Computed values

formula; space group; system; functional; remark; result; experiment
ZrSi7C8; P3m1; -; GLLB-SC; -; computed lowest direct bandgap 1.972 eV; -
gallium telluride (GaTe); -; atomically thin sheet; DFT (LDA); -; softest optical mode frequency at q = 0 (negative if unstable) 42.88 cm⁻¹; -
GaAlAs2; P3m1; (0001) biaxial strain, ε = -1.5%; PET-OMAD-S+D3(BJ) (machine-learned potential); -; "E_strain 5.095 meV per atom; direction-averaged in-plane stress σ_ip (positive for tension) -2.574 GPa"; -
Ag4TiS4; I-42m; -; optB88-vdW; -; computed electronic band gap 1.32 eV; -
rock-salt YS; Fm-3m; -; DFT-PBEsol; -; bulk elastic modulus 104 GPa; bulk modulus 93 GPa
PbMgSSe; Pmm2; -; GLLB-SC; doubtful; reciprocal of the direction-averaged inverse hole effective mass 0.700 mₑ; -
Fe5CoPtNi; P4/mmm; -0.8% uniaxial strain along [010]; DFT-PBEsol; -; magnetic moment per atom 1.91 μB per atom; -
CoPtNi2Si4; Pm; -; GFN1-xTB (tight binding); "doubtful: it relaxed to a cell whose proportions differ from the given one's by over 8%; without LO-TO splitting"; maximum zone-center phonon frequency (no LO-TO splitting) 356 cm⁻¹; -
PbGeSSe; Pmn21; +3% shear strain between [001] and [100]; DFT-PBE; -; electron effective mass m* 0.21 mₑ; -
ZrPtS2Se2; -; sheet; DFT-HSE06; -; computed electronic band gap 1.44 eV; -
Ti4PdPt3Sn4; P-43m; +2.25% shear deformation between [110] and [001]; SCAN; -; reciprocal of the direction-averaged inverse hole effective mass 0.741 mₑ; -
HfTiTa2Nb2C6; P3m1; +2.4% strain along the [0001] axis, no transverse cell relaxation; DFT (LDA); -; computed electronic band gap 0.00 eV; -